Computed values

one N atom replacing one O atom in amorphous In-Ga-Zn oxide (In:Ga:Zn atomic ratio 3:2:1) (net defect charge -1, nitrogen as nitride, bound to gallium at 1.95 Å and to three indium atoms at 2.10, 2.12 and 2.21 Å) was studied in r2SCAN (remark: a learned potential made the glass), where its highest harmonic vibrational frequency of the defect atoms (host fixed) equals 687 cm^-1 and its atoms-in-molecules (AIM) charge on that nitrogen atom equals -1.56 e. F at an interstitial site in amorphous In-Ga-Zn oxide (In:Ga:Zn = 3:1:1 at. ratio) (charge -1, as a fluoride ion, with F bonded to In at 2.20 Å, In at 2.23 Å, Zn at 2.25 Å) was studied in r2SCAN (remark: a learned potential made the glass), where its highest harmonic vibrational frequency of the defect atoms (host fixed) equals 356 cm^-1 and its atoms-in-molecules (AIM) charge on that fluorine atom equals -0.81 e. Within r2SCAN, Cl_O in amorphous In-Zn oxide (In:Zn = 1:1) (charge -1, as a chloride ion, with two electrons trapped near it, with Cl bonded to In at 2.53 Å, Zn at 2.54 Å, In at 2.76 Å) (remark: a learned potential made the glass; in a larger cell the conduction band may take its electrons) is found to have a highest harmonic vibrational frequency of the defect atoms (host fixed) of 261 cm^-1 and an atoms-in-molecules (AIM) charge on that chlorine atom of -0.66 e. a substitutional nitrogen impurity (N_O) in amorphous InGaZnO4 prepared by melt quenching at 270 K/ps (charge -1, as a nitride ion, with N bonded to Zn at 1.86 Å, Zn at 1.93 Å, Zn at 1.93 Å, In at 2.04 Å) was studied in r2SCAN (remark: a learned potential made the glass), where its highest harmonic vibrational frequency of the defect atoms (host fixed) equals 753 cm^-1 and its atoms-in-molecules (AIM) charge on that nitrogen atom equals -1.52 e. one added water molecule (whole or as two hydroxyls) in amorphous Ga-Zn oxide (Ga:Zn = 1:1) (charge 0, as two hydroxyls, with O bonded to Ga at 2.01 Å, Zn at 2.10 Å, Ga at 2.14 Å, and O bonded to Ga at 2.01 Å, Zn at 2.04 Å) was studied in r2SCAN (remark: a learned potential made the glass), where its highest harmonic vibrational frequency of the defect atoms (host fixed) equals 3661 cm^-1 and its mean Bader charge on those oxygen atoms equals -1.29 e. Cl_O in a-In2O3 (charge +1, as a chloride ion, with Cl bonded to In at 2.45 Å, In at 2.61 Å, In at 2.68 Å, In at 2.95 Å) was studied in r2SCAN (remark: a learned potential made the glass), where its highest harmonic vibrational frequency of the defect atoms (host fixed) equals 284 cm^-1 and its atoms-in-molecules (AIM) charge on that chlorine atom equals -0.61 e. Within r2SCAN, F on O's site in amorphous In-Zn oxide (In:Zn = 1:2) (charge +1, as a fluoride ion, with F bonded to Zn at 2.13 Å, Zn at 2.19 Å, Zn at 2.20 Å, Zn at 2.36 Å, Zn at 2.46 Å) (remark: a learned potential made the glass) is found to have a highest harmonic vibrational frequency of the defect atoms (host fixed) of 282 cm^-1 and an atoms-in-molecules (AIM) charge on that fluorine atom of -0.82 e. one F atom replacing one O atom in amorphous In-Ga-Zn oxide (In:Ga:Zn atomic ratio 1:1:2) (charge -1, as a fluoride ion, with two electrons trapped near it, with F bonded to Zn at 1.96 Å, In at 2.14 Å) was studied in r2SCAN (remark: a learned potential made the glass), where its highest harmonic vibrational frequency of the defect atoms (host fixed) equals 413 cm^-1 and its atoms-in-molecules (AIM) charge on that fluorine atom equals -0.80 e. interstitial F in amorphous In-Ga-Zn oxide (In:Ga:Zn = 1:3:2) (charge -1, as a fluoride ion, with F bonded to Ga at 1.93 Å, Zn at 2.34 Å) was studied in r2SCAN (remark: a learned potential made the glass), where its highest harmonic vibrational frequency of the defect atoms (host fixed) equals 382 cm^-1 and its atoms-in-molecules (AIM) charge on that fluorine atom equals -0.81 e. one N atom replacing one O atom in amorphous In-Ga-Zn oxide (In:Ga:Zn atomic ratio 2:2:1) (charge -1, as a nitride ion, with N bonded to Ga at 1.84 Å, Ga at 1.89 Å, Zn at 1.96 Å, In at 2.21 Å) was studied in r2SCAN (remark: a learned potential made the glass), where its highest harmonic vibrational frequency of the defect atoms (host fixed) equals 809 cm^-1 and its atoms-in-molecules (AIM) charge on that nitrogen atom equals -1.58 e. one F atom replacing one O atom in amorphous In-Ga-Zn oxide (In:Ga:Zn atomic ratio 5:1:6) (fluoride-type F with three In nearest neighbors (2.18, 2.29, 2.35 Å), defect in the +1 state) was studied in r2SCAN (remark: a learned potential made the glass), where its highest harmonic vibrational frequency of the defect atoms (host fixed) equals 379 cm^-1 and its atoms-in-molecules (AIM) charge on that fluorine atom equals -0.81 e. Within r2SCAN, N on O's site in amorphous In-Ga oxide (In:Ga = 3:1) (charge -1, as a nitride ion, with N bonded to In at 2.10 Å, In at 2.18 Å, In at 2.20 Å, In at 2.33 Å) (remark: a learned potential made the glass) is found to have a highest harmonic vibrational frequency of the defect atoms (host fixed) of 605 cm^-1 and an atoms-in-molecules (AIM) charge on that nitrogen atom of -1.55 e. interstitial O in amorphous In-Ga-Zn oxide (In:Ga:Zn = 10:1:1) (charge -2, as an oxide ion, with O bonded to In at 2.09 Å, In at 2.14 Å, In at 2.20 Å) was studied in r2SCAN (remark: a learned potential made the glass), where its highest harmonic vibrational frequency of the defect atoms (host fixed) equals 558 cm^-1 and its atoms-in-molecules (AIM) charge on that oxygen atom equals -1.27 e. Within r2SCAN, one added water molecule (whole or as two hydroxyls) in amorphous In-Zn oxide (In:Zn = 1:3) (charge 0, as two hydroxyls, with O bonded to Zn at 2.00 Å, Zn at 2.20 Å, In at 2.30 Å, and O bonded to Zn at 2.04 Å, Zn at 2.15 Å, Zn at 2.19 Å) (remark: a learned potential made the glass) is found to have a highest harmonic vibrational frequency of the defect atoms (host fixed) of 3744 cm^-1 and a mean Bader charge on those oxygen atoms of -1.24 e. interstitial chlorine in amorphous indium gallium oxide (In:Ga = 1:2) (charge -1, as a chloride ion, with Cl bonded to Ga at 2.50 Å, In at 2.85 Å, In at 2.87 Å) was studied in r2SCAN (remark: a learned potential made the glass), where its highest harmonic vibrational frequency of the defect atoms (host fixed) equals 246 cm^-1 and its atoms-in-molecules (AIM) charge on that chlorine atom equals -0.72 e. F on O's site in amorphous In-Ga-Zn oxide (In:Ga:Zn = 4:1:1) (charge -1, as a fluoride ion, with two electrons trapped near it, with F bonded to Zn at 2.08 Å, Ga at 2.18 Å, In at 2.36 Å, In at 2.46 Å) was studied in r2SCAN (remark: a learned potential made the glass; in a larger cell the conduction band may take its electrons), where its highest harmonic vibrational frequency of the defect atoms (host fixed) equals 295 cm^-1 and its atoms-in-molecules (AIM) charge on that fluorine atom equals -0.82 e. Within r2SCAN, one added water molecule (whole or as two hydroxyls) in amorphous Ga-Zn oxide (Ga:Zn = 5:1) (charge 0, as two hydroxyls, with O bonded to Ga at 1.97 Å, Ga at 2.08 Å, Ga at 2.11 Å, and O bonded to Ga at 1.86 Å, Ga at 2.15 Å) (remark: a learned potential made the glass) is found to have a highest harmonic vibrational frequency of the defect atoms (host fixed) of 3768 cm^-1 and a mean Bader charge on those oxygen atoms of -1.29 e. F_O in a-Ga2O3 (charge -1, as a fluoride ion, with two electrons trapped near it, with F bonded to Ga at 1.83 Å, Ga at 2.27 Å) was studied in r2SCAN (remark: a learned potential made the glass; the ion has left its site, so it's more like an interstitial near a neutral vacancy), where its highest harmonic vibrational frequency of the defect atoms (host fixed) equals 497 cm^-1 and its atoms-in-molecules (AIM) charge on that fluorine atom equals -0.78 e. Within r2SCAN, interstitial fluorine in amorphous indium gallium oxide (In:Ga = 1:1) (q = -1, fluoride, d(F–Ga) = 1.82 Å, d(F–In) = 2.42 Å) (remark: a learned potential made the glass) is found to have a highest harmonic vibrational frequency of the defect atoms (host fixed) of 496 cm^-1 and an atoms-in-molecules (AIM) charge on that fluorine atom of -0.78 e. Within r2SCAN, Cl at an interstitial site in amorphous In-Ga-Zn oxide (In:Ga:Zn = 2:1:2 at. ratio) (charge -1, as a chloride ion, with Cl bonded to Zn at 2.62 Å, In at 2.62 Å, Zn at 2.83 Å, Zn at 2.83 Å) (remark: a learned potential made the glass) is found to have a highest harmonic vibrational frequency of the defect atoms (host fixed) of 270 cm^-1 and an atoms-in-molecules (AIM) charge on that chlorine atom of -0.69 e. Within r2SCAN, N_O in amorphous In-Ga oxide (In:Ga = 1:5) (charge -1, as a nitride ion, with N bonded to Ga at 1.89 Å, Ga at 1.91 Å, Ga at 2.17 Å, In at 2.18 Å) (remark: a learned potential made the glass) is found to have a highest harmonic vibrational frequency of the defect atoms (host fixed) of 678 cm^-1 and an atoms-in-molecules (AIM) charge on that nitrogen atom of -1.59 e. Within r2SCAN, one added water molecule (whole or as two hydroxyls) in amorphous In-Zn oxide (In:Zn = 2:1) (charge 0, as two hydroxyls, with O bonded to Zn at 2.00 Å, In at 2.17 Å, In at 2.56 Å, and O bonded to Zn at 1.93 Å, Zn at 1.98 Å, In at 2.55 Å) (remark: a learned potential made the glass) is found to have a highest harmonic vibrational frequency of the defect atoms (host fixed) of 3172 cm^-1 and a mean Bader charge on those oxygen atoms of -1.29 e. Within r2SCAN, interstitial fluorine in amorphous indium zinc oxide (In:Zn = 5:1) (q = -1, fluoride, d(F–Zn) = 1.94 Å, d(F–In) = 2.15 Å) (remark: a learned potential made the glass) is found to have a highest harmonic vibrational frequency of the defect atoms (host fixed) of 456 cm^-1 and an atoms-in-molecules (AIM) charge on that fluorine atom of -0.80 e. one Cl atom replacing one O atom in amorphous In-Ga-Zn oxide (In:Ga:Zn atomic ratio 2:1:1) (charge +1, as a chloride ion, with Cl bonded to In at 2.53 Å, In at 2.57 Å, In at 2.88 Å) was studied in r2SCAN (remark: a learned potential made the glass), where its highest harmonic vibrational frequency of the defect atoms (host fixed) equals 255 cm^-1 and its atoms-in-molecules (AIM) charge on that chlorine atom equals -0.63 e. N on O's site in amorphous In-Zn oxide (In:Zn = 1:5) (charge -1, as a nitride ion, with N bonded to Zn at 1.91 Å, Zn at 1.91 Å, Zn at 1.95 Å, In at 2.14 Å) was studied in r2SCAN (remark: a learned potential made the glass; in a larger cell the conduction band may take its electrons), where its highest harmonic vibrational frequency of the defect atoms (host fixed) equals 622 cm^-1 and its atoms-in-molecules (AIM) charge on that nitrogen atom equals -1.50 e. O at an interstitial site in amorphous In-Ga-Zn oxide (In:Ga:Zn = 3:1:2 at. ratio) (charge -2, as an oxide ion, with O bonded to Ga at 1.83 Å, In at 2.14 Å, In at 2.25 Å) was studied in r2SCAN (remark: a learned potential made the glass), where its highest harmonic vibrational frequency of the defect atoms (host fixed) equals 641 cm^-1 and its atoms-in-molecules (AIM) charge on that oxygen atom equals -1.32 e.